First-principles data

At the LAK on r2SCAN geometries level, an O atom (bonded to 1 In, 1 Ga and 2 Zn; 3.85 Å from the defect) at an O vacancy holding two H (charge +2; as one H on metal and a hydroxyl; the missing O was bonded to 4 In; nearest metals In at 2.2 Å, In at 2.2 Å, In at 2.5 Å, Zn at 3.0 Å and In at 3.1 Å) in amorphous In-Ga-Zn oxide (In:Ga:Zn = 2:1:3) (remark: such values missed their lab check; a learned potential made the glass; includes a lasting rearrangement of the glass) shows a ¹⁷O quadrupole coupling constant (C_Q) of -2.77 MHz. According to HSE06 on r2SCAN geometries, an O atom (bonded to 3 In and 1 Ga; 3.03 Å from the defect) at interstitial H (charge +1; as a hydroxyl; nearest metals In at 2.6 Å, In at 2.6 Å, In at 2.7 Å, In at 2.7 Å and In at 2.8 Å) in amorphous oxide with a metal composition of In:Ga:Zn = 5:1:3 (remark: such values missed their lab check; a learned potential made the glass; the sign means little, as η is near 1) has a ¹⁷O quadrupole coupling constant (C_Q) of -1.97 MHz.